DFT results

Compound; Space group; Theory; Result
CoTa5; Cmmm, #65; r2SCAN; net spin moment 0.00 μB/atom
IrO4Sr; C2/c, #15; r2SCAN; volume per atom 15.1 Å³ per atom
MgO4Se; Pnma, #62; r2SCAN; net spin moment 0.00 μB/atom
Pd9Ti2Tm; P4/mmm, #123; r2SCAN; ΔHf -0.77 eV per atom